Computed values

HSE06 ΔSCF on r2SCAN+rVV10 geometries gives a C atom (in a molecule with no bond to the surface; bonded to 3 F and C) of intact adsorbed CF3COOH on (101) surface of α-cristobalite SiO2 with a single-silanol density of 4.9 nm⁻² (adsorbed at a surface density of 0.61 × 10¹⁴ per cm²) (remark: not checked against measurements) a core-level C 1s binding-energy shift (relative to C bonded to 3 F and C in gaseous CF3COOH) of -0.48 eV.